gaseous Ru(CO)3(NCMe), name: (acetonitrile)tricarbonylruthenium; binary-encounter-Bethe (BEB) theory on G0W0 levels//ωB97X-D3(BJ) (remark: not checked against measurements); maximum of the total ionization cross section σ_ion(E) for electron collisions: 23.3 Å²; electron kinetic energy at the ionisation cross-section peak (E_peak): 81 eV
C in Fd-3m, Al on C's site next to S on C's site, in its lowest form at each charge; hybrid DFT (HSE06); charge-state transition level (+/0) referenced to the VBM: 3.99 eV; d(ET − EV)/dp, +1/0 level: 9 meV/GPa; pressure coefficient of the (+1/0) transition level relative to the conduction band, as depth below the CBM: -4 meV/GPa